Calculated properties

formula; space group; system; theory; remark; result
the gas-phase ligand exchange MoI4 + AlCl3 → MoClI3 + AlCl2I; -; -; CCSD(T)//ωB97X-D3(BJ); not checked against measurements; reaction enthalpy at 298 K 27.8 kJ/mol
hydroxylated monoclinic HfO2(-111), with 2.3 terminal OH and 2.3 bridging OH per nm²; -; "F atom (in C5HF6O2; bonded to C; one of 6 alike) of reacted hexafluoroacetylacetone (enol) (split into C5HF6O2 (on Hf) and H (on O)), coverage 0.76 per nm²"; r2SCAN on r2SCAN+rVV10 geometries; other products may be lower; "Bader charge of F (ground state) -0.67 e; Bader charge of F (with the core hole, counting its charge) 0.07 e; adsorbate's gain of Bader electrons with the core hole (which overstates the charge transfer) 0.10; range of the initial-state F 1s shifts over the like atoms (highest less lowest) 0.34 eV"
amorphous Ta2O5 with 4.7 OH per nm²; -; "reaction MoCl5 → MoCl4* + Cl* at a full inhibitor layer of ethanol (bound by EtOH + OH* → C2H5O* + H2O; 4.7 per nm²), less one molecule per cell,, 1.27 nm² cell"; optB88-vdW//r2SCAN+rVV10; "not checked against measurements; from a constrained structure, not a true saddle; one patch of a glass that a learned potential made; the slab has a lower form"; "transition-state energy (relative to the separated reactants) -0.07 eV; activation barrier (from the adsorbed state) 1.14 eV"
gas-phase dissociative ionization e⁻ + GaMe2(vinyl) → GaMe2⁺ + C2H3 + 2 e⁻; -; -; CCSD(T)//ωB97X-D3(BJ); not checked against measurements; thermochemical threshold energy at 0 K 9.63 eV
silicon-I; -; pair made of a substitutional Sb atom and a substitutional S atom, charge 0, C3v symmetry, atom: the defect's S, with 3 Si as neighbours; RPBE at r2SCAN's lattice; -; single-atom (Einstein) wavenumber (stiffest axis, with all other atoms held, 64-site cell) 257 cm-1
isolated system of one neutral neon atom and one neutral lutetium atom; -; lowest electronic state found, head-on collision, by centre-of-mass energy; scalar-relativistic CCSD(T); not checked against measurements; "distance of closest approach (at 1 eV) 2.071 Å; distance of closest approach (at 3 eV) 1.760 Å; distance of closest approach (at 10 eV) 1.476 Å; distance of closest approach (at 30 eV) 1.220 Å; distance of closest approach (at 300 eV) 0.710 Å; distance of closest approach (at 1000 eV) 0.505 Å"
the gas-phase reaction H2 → 2 H; -; -; ωB97M-V//PBE0-D3(BJ); not checked against measurements; reaction enthalpy at 298 K 431.7 kJ/mol
the reaction Mo((CH3)3CN)2(N(CH3)2)2(g) + 6 H2(g) → Mo(s) + 2 CH3NCH2(g) + N2(g) + 8 CH4(g); -; -; ωB97M(2) with measured sublimation enthalpies; the same calculation in ωB97M-V missed its lab check; reaction enthalpy at 298 K -3.51 eV
nitrogen vacancy located in the (10-10) 180° domain wall of wurtzite-structure AlN; -; the zigzag inversion boundary IDB*, charge +1, one defect per 185 Å² of wall, wall moving held flat; r2SCAN+rVV10; not checked against measurements; barrier for the same area of wall without the defect 6.034 eV
IGZO; P2/m, no. 10; pair made of Si on the Ga site and Si on the Ga site, Ga and Zn ordered in rows, charge +2, atom: O with 1 Si at 1.63 Å and 2 Zn at 2.00 Å, 1.6 Å from the defect; r²SCAN; -; "Bader charge of O (ground state) -1.50 e; change in the Bader charge of O (from the perfect crystal) -0.20 e"
perovskite RbTaO3; -; stress-free, space group Amm2; r2SCAN+rVV10; "not checked against measurements; one mode may be slightly unstable"; "mean bond length of Rb 2.850 Å; shortest bond of Rb 2.817 Å; effective coordination number of Rb 12.0; largest displacement of Rb from its ideal site 0.04 Å; mean bond length of Ta 2.005 Å; shortest bond of Ta 1.940 Å"
MgZn2-type KAg2; -; r2SCAN structure; r²SCAN; -; "product ρλ of resistivity and mean free path (constant mean free path, along a) 19.5 ×10⁻¹⁶ Ω m²; product ρλ of resistivity and mean free path (constant mean free path, along c) 22.0 ×10⁻¹⁶ Ω m²; product ρλ of resistivity and mean free path (constant mean free path, from the conductivity's mean over directions) 20.3 ×10⁻¹⁶ Ω m²"